{"formula": "CuPt-ordered GaAs0.5P0.5", "case": "free carriers (electrons)", "xc": "HSE06+SOC", "Seebeck coefficient at 300 K (doping 1e+18 per cm³) [μV/K]": -332, "Seebeck coefficient at 300 K (doping 1e+19 per cm³) [μV/K]": -208, "Seebeck coefficient at 300 K (doping 1e+20 per cm³) [μV/K]": -130, "Seebeck coefficient at 300 K (doping 1e+21 per cm³) [μV/K]": -50}
{"formula": "half-Heusler MgNiSb", "xc": "DFT-r2SCAN", "rms displacement along one axis at 0 K (Mg) [Å]": 0.057, "rms displacement along one axis at 0 K (Ni) [Å]": 0.044, "rms displacement along one axis at 0 K (Sb) [Å]": 0.035}